Simulation summary

zircon-type ZrSiO4, start: r²SCAN
functional: GW (G0W0@r2SCAN)
calculated bandgap: 7.3 eV
expt.: band gap = 6.5 eV (body-centred tetragonal, approximate)

(110) TiVO4 surface (space group Pma2)
functional: r2SCAN
surface energy σ: 0.6 J m-2

Ca3La2Ni7 (space group P-3m1)
functional: r2SCAN+rVV10
elastic shear modulus: 16 GPa
modulus of elasticity: 44 GPa

gadolinium orthotantalate (GdTaO4) (space group P2/c)
functional: r2SCAN
particle elongation (Gibbs–Wulff construction): 1.43
Wulff shape flatness: 1.18
area fraction of the dominant facet family in the Wulff shape: 42 %
mean specific surface energy of the Wulff polyhedron: 1.02 J m-2
5 nm particle formation energy: -3.403 eV atom⁻¹
sphericity of the Wulff shape: 0.88

LiZn5V5O17(SO4) (space group P1)
functional: r2SCANh
E_form: -2.2 eV atom⁻¹

Ba4Ti2Nb4O13 (space group I4/mmm), spin-paired calculation
functional: r2SCAN
E_form: -3.0 eV atom⁻¹

(112) ZnBeTe2 surface (space group P-4m2)
functional: r2SCAN+rVV10
surface energy σ: 0.5 J m-2

CuBe4AlO6 (space group P63/mmc)
functional: PBEsol
V/N: 8 Å³/atom

(10-10) Al14As3P11 surface (space group P3)
functional: r2SCAN+rVV10
surface energy σ: 1.0 J m-2

Zn2NiO4 (space group P4122)
functional: r2SCAN+U
K0: 190 GPa

Sc5GeS5 (space group C2/m)
functional: r2SCAN
K0: 83 GPa

Er2ZrNi2 (space group P-1)
functional: r2SCAN
mass density: 8.94 g/cm^3
N(EF): 0.858 per eV per atom

GeC11F24 (space group Pc), spin-paired calculation
functional: rev-vdW-DF2
calculated bandgap: 2.7 eV

CsNaCa2Re2O10 (space group P4/nmm)
functional: PBEsol
elastic shear modulus: 14 GPa
modulus of elasticity: 38 GPa

(001) BaNd2S4 surface (space group Pnma)
functional: r2SCAN+rVV10
remark: 4f levels left out
IP: 6.0 eV

Ag5Hg2In5(SO4)12 (space group P2/m)
functional: HSE06
E_form: -1.3 eV atom⁻¹

MoIrPt7 (space group Fmm2)
functional: r2SCAN
V/N: 15 Å³/atom

HgBe2Te3 (space group Cmc21), H interstitial
functional: the study of a defect (r2SCAN+rVV10, against HSE06's band edges)
defect formation energy for a midgap Fermi level, minimized over the allowed atomic chemical potentials: 1.20 eV

(331) LiIrAl2 surface (space group Fm-3m)
functional: r2SCAN
work function Φ: 4.0 eV

SrGdO2F (space group Pnma)
functional: r2SCAN+U, at the ground state's structure
predicted Ce³⁺ 5d level position below the host CBM: -0.10 eV

(221) pyrite-type ruthenium oxide surface
functional: r2SCAN
surface energy σ: 1.7 J m-2

Sr3Ga2SnGe3O14 (space group P321)
functional: r2SCAN
V/N: 14 Å³/atom

Rb2Zn3S4 (space group Ibam), P at the S position
functional: r2SCAN+rVV10, against HSE06's band edges
donor level below the CBM: 2.80 eV
dopant acceptor level above the VBM: 1.54 eV
deepest defect energy level (above the VBM or below the CBM, whichever is closer): 1.54 eV

LaGeSe3 (space group P21/c)
functional: r2SCAN+D4
total magnetic moment per atom: 0.0 μ_B/atom